At the HSE06 on r2SCAN geometries level, an O atom (neighbours Ga at 1.84 Å (which has 3 O), Ga at 1.85 Å (4 O), Ga at 1.95 Å (4 O); 2.67 Å from the defect) at an O vacancy (charge +1; the missing O was bonded to 2 In and 1 Ga; nearest metals In at 1.6 Å, Ga at 1.9 Å, Zn at 2.5 Å, In at 2.8 Å and Ga at 3.0 Å) in low-density amorphous InGaZnO4 (4.75 g/cm³) (remark: not checked against measurements; a learned potential made the glass; this form is never the stable one in HSE06) shows an isotropic ¹⁷O hyperfine coupling of -26.8 MHz, a principal ¹⁷O hyperfine value (smallest in size) of -16.5 MHz, a principal ¹⁷O hyperfine value (middle in size) of -17.0 MHz and a principal ¹⁷O hyperfine value (largest in size) of -46.9 MHz.